{"formula": "ordered Sn0.5Si0.5O2", "sg": "Cmmm", "case": "+2.4% biaxial (001) strain at constant perpendicular cell length", "xc": "PBEsol", "average nearest-neighbour interatomic distance [Å]": 1.875, "shortest bond length from O to its first coordination sphere [Å]": 1.821, "maximum first-shell O–neighbour separation r_max [Å]": 2.316}
{"formula": "MgB2ZrO6", "sg": "R-3", "case": "at the lattice parameters of MgB2TiO6", "xc": "PBEsol", "average nearest-neighbour interatomic distance [Å]": 1.505, "mean distance d_avg of the 6 nearest atoms from the Zr site [Å]": 2.069}